Simulation summary

HSE06 hybrid DFT run on amorphous Al2O3 on amorphous InGaZn4O7, Zn atom (bonded to 3 O at 1.86 to 1.91 Å; 3.0 Å from the defect's centre; 1.6 Å into the amorphous InGaZn4O7 from the interface) at an O vacancy with added S (charge +6; 0.9 Å into the amorphous Al2O3 from the interface) in a stack (remark: one small model of the interface; includes a wider rearrangement of the stack; an unsure alignment; atoms move off their sites; the passivant doesn't stay bonded at the defect) finished: ground-state IAO charge of Zn = 1.47 e